Calculated properties

rubidium potassium silver antimonide (Rb₂KAg₃Sb₂) in R3̄m, neutral antisite rubidium on the potassium sublattice, 32-site supercell
functional: DFT-r2SCAN
mean radial shift ⟨Δr⟩ of the defect's first neighbours (negative if inward): 0.005 Å
max. displacement of host atoms: 0.013 Å